According to PBE, Hf4VC5 [R-3m] (on the lattice of Ta4VC5) has a theoretical bandgap energy of 0.00 eV.

At the PBEsol level, La2MnSb4 [P-4m2] shows a theoretical bandgap energy of 0.00 eV.

According to PBEsol, tetragonal LuPtCd2 intermetallic [P4/mmm] (keeping the LuPtIn2 lattice) has a theoretical bandgap energy of 0.00 eV.

At the LDA level, 3R-molybdenum disulfide ([11-20] axis strained uniaxially by +3.6%) shows a theoretical bandgap energy of 0.66 eV.

At the PBE+SOC level, marcasite-type ruthenium diarsenide [Pnnm] ([010] axis strained uniaxially by -1.5%) shows a theoretical bandgap energy of 0.41 eV. In experiments on unstrained RuAs2 (Pnnm), the optical gap is 0.8 eV (300 K, direct, approximate).

According to HSE06@PBE, trigonal RbAgGeF6 [P3m1] ([0001] axis strained uniaxially by +0.8%) has a theoretical bandgap energy of 5.04 eV.

At the PBE level, PdIn [Pm-3m] (at 9 GPa) shows a theoretical bandgap energy of 0.00 eV. In experiments on PdIn (B2, Pm-3m) at ambient pressure, the band gap is 0 eV (a metal, no gap).

According to r2SCAN, cubic Al3Co intermetallic [Pm-3m] has a theoretical bandgap energy of 0.00 eV.

According to PBEsol, monoclinic ordered W0.5Mo0.5O3 [P21/m] (remark: doubtful: the gap is so narrow that the bands may be crossed or inverted) has a theoretical bandgap energy of 0.14 eV.

At the PBEsol level, a freestanding sheet of tin cadmium oxide Sn3CdO4 shows a theoretical bandgap energy of 1.59 eV.

At the PBE level, tetragonal cobalt nickel germanide CoNi2Ge6 [I4/mmm] (-0.5% (001) biaxial strain) shows a theoretical bandgap energy of 0.00 eV.

At the revPBE level, t-hafnium oxide shows a theoretical bandgap energy of 4.61 eV. When HfO2 (phase not stated) is measured, the band gap is 5.78 eV.

At the HSE06@PBE level, rhombohedral KLiTaNbO6 [R3] shows a theoretical bandgap energy of 4.35 eV.

According to HSE06@PBE, tetragonal SiWO5 [I4mm] (P = 5 GPa) has a theoretical bandgap energy of 3.63 eV.

According to mBJ, tetragonal barium calcium tin oxide BaCaSn2O6 [P4/mmm] has a theoretical bandgap energy of 3.02 eV.

According to PBE, tetragonal tin dioxide [P42/nmc] (keeping the ZrO2 lattice) has a theoretical bandgap energy of 0.79 eV. When unstrained SnO2 (P42/mnm) is measured, the band gap is 3.6 eV (bulk).